| Formula | Symmetry | System | Functional | Remark | Conduction band minimum below the vacuum level [eV] | experimental value |
|---|---|---|---|---|---|---|
| Ga3AlAs4 | P3m1 | (11-20) surface, 8.1 Å film | PBEsol | - | 3.8 | - |
| C | - | P_C in a sheet, doped with 12.5% phosphorus | revTPSS | - | 4.4 | - |
| scheelite-type PbWO4 | I41/a | (001) surface, 8.9 Å film | PBEsol | - | 4.0 | - |
| α-GeTe | R3m | (11-20) surface, 6.3 Å film | PBE | - | 4.3 | GeTe (R3m): electron affinity 4.2 eV (2e+20 carriers per cm³, from Al-Al2O3-GeTe junction, tunnelling) |
| ordered GaTe0.5Se0.5 | No. 156 | free-standing 2D crystal, thickness of 3 layers | r²SCAN+D3(BJ) | doubtful | 4.2 | - |
| bismuth niobium vanadium oxide (Bi2NbVO8) | No. 119 | (100) surface plane, 3.7 Å thick film | LDA+U | - | 4.1 | - |
| indium aluminum oxide (InAlO3) | No. 161 | (11-20) surface plane, 5.2 Å thick film | HSE06@PBE | - | 4.5 | - |
| In4GaAs5 | R3m | (11-20) surface, 8.5 Å film | WC | - | 3.9 | - |
| Sc2In2AlN5 | Imm2 | (010) surface, 6.8 Å film | AM05 | - | 2.7 | - |
| ordered SnS0.5Se0.5 | No. 26 | free-standing 2D crystal, thickness of 3 layers | HSE06@PBE | doubtful | 3.6 | - |
| ordered In0.25Ga0.75Se0.5S0.5 | No. 6 | free-standing 2D crystal, 1 ML | HSE06@PBE | - | 3.6 | - |
| zirconium tin sulfide (ZrSn2S6) | - | free-standing 2D crystal | PBE | - | 5.6 | - |
| CaFCl | No. 194 | (11-20) surface plane, 5.9 Å thick film | PBE | - | 1.9 | - |
| In2Ga2AlP5 | R3m | (11-20) surface, 4.0 Å film | r²SCAN | - | 3.6 | - |
| 2H-WSSe | No. 186 | free-standing 2D crystal, 1 ML | PBE | doubtful | 4.1 | - |
| ordered Ge0.5Si0.5O2 | No. 113 | (001) surface plane, 5.6 Å thick film | HSE06 | - | 4.7 | - |
| GaSe | - | sheet | PBE+D4 | - | 4.0 | - |
| indium gallium phosphide (In2GaP3) | No. 44 | (100) surface plane, 8.0 Å thick film | LDA | - | 4.3 | - |
| chalcopyrite CuInSe2 | No. 122 | (110) surface plane, 4.1 Å thick film | PBEsol | - | 4.0 | CuInSe2 (chalcopyrite, I-42d): electron affinity 4.7 eV |
| magnesium sulfide (MgS) | - | (001) thin film, ca. 10 Å thick | PBE | - | 2.7 | - |
| SnSiO4 | P-421m | (100) surface, 6.7 Å film | PBEsol | - | 5.8 | - |
| magnesium tin oxide (MgSn2O3) | No. 11 | (010) surface plane, 8.0 Å thick film | PBE | - | 3.0 | - |
| antifluorite Li2Se | No. 225 | (110) surface plane, 8.5 Å thick film | r²SCAN | - | 1.7 | - |
| Cd2PCl | No. 156 | (11-20) surface plane, 6.5 Å thick film | PBE | - | 4.1 | - |
| NaCl-type LiH | - | (110) surface plane, 14.1 Å thick film | PBE | - | 1.2 | - |
| Ta2O5 | Pmmn | (010) surface, 19.5 Å film | PBEsol | - | 4.7 | Ta2O5 (phase not stated): electron affinity 3.3 eV |
| SiO2 | No. 33 | (010) surface plane, 10.7 Å thick film | PW91 | - | 4.4 | SiO2 (amorphous): electron affinity 0.9 eV (298 K) |
| CdGeN2 | - | (11-20) thin film, slab thickness of about 8 Å, indexed in the ordered cell, Cd atoms nearest the surface replaced with Pb | PBE | - | 4.1 | - |
| ordered Ge0.5SiSn0.5C | No. 8 | (010) surface plane, 3.5 Å thick film | PBE | - | 3.7 | - |
| cadmium oxide (CdO) | No. 216 | (110) surface plane, 10.7 Å thick film | LDA | - | 5.7 | - |
| magnesium cadmium telluride (MgCd2Te3) | No. 44 | (010) surface plane, 13.7 Å thick film | HSE06@PBE | - | 3.6 | - |
| potassium zinc phosphide (K4ZnP2) | No. 166 | (11-20) surface plane, 5.7 Å thick film | PBE+D3 | - | 1.5 | - |